DFT results

We ran HISS on a Si dangling bond with three O back-bonds near the nitrided SiO2/Si0.75Ge0.25(110) interface, with the Si0.75Ge0.25 strained to Si (6.1 Å into the amorphous SiO2 from interface 1, total charge +1, reaction: Si-H + H on an anion → bare Si + H2) (remark: one path at one site in one model; the same calculation in HSE06 missed its lab check) and found that its E_initial w.r.t. isolated dangling bond (q = 0) + H2(g) + hole at the Si0.75Ge0.25 VB edge is -0.96 eV, its ΔE of the transition state vs. lone neutral DB, free H2 and one hole at E_VBM(Si0.75Ge0.25) is -0.34 eV and its energy of the final state with respect to the bare neutral dangling bond, a free H2 molecule and a hole at the Si0.75Ge0.25 valence band maximum is -0.54 eV.